V_O defect in the vicinity of the interface between HfO2 and the Ga-terminated (001) surface of GaAs, 3.5 Å into the amorphous HfO2 from interface 2, the lower cation-terminated (001) face of GaAs against HfO2, at a site bonded to 2 Hf | HISS (remark: one site in one model; one charge is only metastable; the same calculation in HSE06 missed its lab check) | ε(+1/0) − E_VBM, GaAs: 2.19 eV